| formula | symmetry | functional | result |
|---|---|---|---|
| As₂Pd₃Sr | C2/m, monoclinic | DFT-r2SCAN | DOS at E_F 0.47 per eV per atom |
| CaIn₂Pd₄Sn | R-3m, rhombohedral | DFT-r2SCAN | formation energy from the elements -0.6 eV per atom |
| AuGa₃Ru₂ | P4/mmm, tetragonal | DFT-r2SCAN | second-order elastic constant C11 278 GPa; second-order elastic constant C12 144 GPa; second-order elastic constant C13 120 GPa; second-order elastic constant C33 290 GPa; second-order elastic constant C44 38.1 GPa; second-order elastic constant C66 63.4 GPa |
| C₁₈H₁₂N₄O₄ | P-1, triclinic | DFT-HSE06 | calculated smallest direct band-gap energy E_g,dir 4.07 eV; bandgap calculated with spin–orbit coupling (SOC) 4.04 eV |
| LiPd₂Sn | Fm-3m, cubic | DFT-r2SCAN | unscreened free-carrier plasma energy ħω_p 7.63 eV; lowest volume plasmon energy E_p 12.51 eV; localized surface plasmon resonance quality factor −ε_1/ε_2 at 633 nm 1.8; opaque-surface solar absorptance α_sol 26 %; visible light transmission (VLT) through a 10 nm film 59 %; ⟨ε_2^inter⟩ (800–2500 nm) 5.5 |
| Ag₃FO₄Se | P-43m, cubic | DFT-r2SCAN | electron band mass 0.35 mₑ |
| La4SbNSe2 | Cmcm | r²SCAN+rVV10 | calculated VBM–CBM gap 0.0 eV |
| CoCrRh₆ | P4/mmm, tetragonal | DFT-r2SCAN | avg. Bader charge (Cr) 1.03 e; avg. Bader charge (Co) 0.52 e; avg. Bader charge (Rh) -0.26 e |